DFT results

| crystal | symmetry | system | method | remark | result |
|---|---|---|---|---|---|
| CdIn2SnO6 | R-3 | - | rMGGAC | - | computed energy gap 1.83 eV |
| strontium indium phosphide SrIn2P2 | R-3m | - | r²SCAN | - | effective mass of electrons 0.09 m_e |
| rubidium dibromoiodide | P63/mmc | - | GGA-PBEsol | without LO-TO splitting | highest optical phonon frequency at Γ 207 cm-1 |
| W2AlInO8 | Cm | - | HISS | - | computed energy gap 2.56 eV |
| Mg-Zr-Au-Ag compound MgZrAuAg | F-43m | - | DFT-LDA | - | ΔHf -0.45 eV/atom |
| Sc-Au-In compound Sc2AuIn | P4/mmm | at 1 GPa | PET-OMAD-S (machine-learned potential) | - | average volume per atom 20.1 Å³/atom |
| magnesium zinc cadmium telluride Mg2ZnCdTe4 | Pm | -1.2% biaxial strain in the (001) plane | B1WC | - | computed lowest direct bandgap 2.401 eV |
| Ti3InN | Pmmm | on the lattice of Zr3InN | GGA-PBEsol | - | D(E) averaged from about 0.2 eV below to about 0.2 eV above EF 0.857 states/eV per atom; intraband plasma frequency ωp (isotropic average) 2.588 eV; orientation-averaged ρλ product 18.52 10⁻¹⁶ Ω m² |
| Co-Pd-Ni compound CoPdNi4 | Cmmm | - | GGA-PBEsol | - | magnetic moment 0.79 Bohr magnetons per atom |
| CH2P4 | P1 | - | rVV10 | - | polycrystalline shear modulus in the Voigt-Reuss-Hill approximation 3.91 GPa; Young's modulus E in the Hill approximation 10.41 GPa; Poisson's ratio (Hill) 0.330 |
| magnesium cadmium zinc sulfide Mg2CdZnS4 | R3m | - | r2SCAN+D3(BJ) | - | effective mass of electrons 0.30 m_e |
| strontium aluminum niobate | Fm-3m | +2% biaxial strain in the (001) plane | r²SCAN | - | average volume per atom 12.1 Å³/atom |